Calculated properties

We ran r2SCAN meta-GGA on hafnium nitride (HfN) (No. 225) (under uniaxial tension along [110], all other stress components relaxed) (remark: past the first instability in r2SCAN) and found that its transverse strain (perpendicular to the load and to [001], at 20% tensile strain) is -5.1 %, its transverse strain (perpendicular to the load and to [001], at 22.5% tensile strain) is -5.4 %, its transverse strain (perpendicular to the load and to [001], at 25% tensile strain) is -5.7 %, its transverse strain (perpendicular to the load and to [001], at 27.5% tensile strain) is -5.9 %, its transverse strain (perpendicular to the load and to [001], at 30% tensile strain) is -6.0 % and its transverse strain (perpendicular to the load and to [001], at 32.5% tensile strain) is -6.0 %.
When Sr-doped rutile TiO₂ with 1 Sr replacing Ti and 1 O vacancy per 12 formula units (lowest-energy arrangement identified, unstressed, P1, a ≤ b in the ideal rutile setting, single-domain constant-strain response at 0 K) is calculated with DFT-LDA (remark: the same calculation in r2SCAN+rVV10 missed its lab check; the rutile cell is probably only metastable; the rutile cell is partly reconstructed; the rutile cell can't hold a distortion that may lower it; the cell is polar, so this may be a frozen ferroelectric's response; undoped rutile TiO2 comes out much too soft), the permittivity between fields of ±1 MV/cm (along b) is 63.1, the polarization induced by 1 MV/cm (along b, in the stiffer sense) is 5.45 μC/cm², the energy density stored at 1 MV/cm (along b, in the stiffer sense) is 2.70 J/cm³, the polarization induced by 1 MV/cm (along b, in the softer sense) is 5.55 μC/cm² and the energy density stored at 1 MV/cm (along b, in the softer sense) is 2.78 J/cm³.